Computed values

Sn2GeSiO8 in P2/m, No. 10 by DFT-PBE -> directional harmonic mean hole mass ⟨1/mh*⟩⁻¹ 1.459 m₀, isotropic shear modulus μ (Hill approximation) 108.9 GPa, VRH Young's modulus 277.4 GPa, Γ-point frequency of the computational cell's topmost phonon branch 804.1 cm⁻¹, VRH Poisson's ratio 0.273, aggregate compressional wave velocity VP 7.598 km s⁻¹
chalcopyrite lithium gallium selenide by MS2 -> directional harmonic mean hole mass ⟨1/mh*⟩⁻¹ 0.494 m₀
Ga5P3NAs in Cm, No. 8 by PBE+D3(BJ) (remark: doubtful: the gap is so narrow that the bands may be inverted) -> directional harmonic mean hole mass ⟨1/mh*⟩⁻¹ 0.092 m₀
Sc2GaAlO6 (scandium gallium aluminum oxide) in R3, No. 146 by DFT-PBE -> directional harmonic mean hole mass ⟨1/mh*⟩⁻¹ 1.171 m₀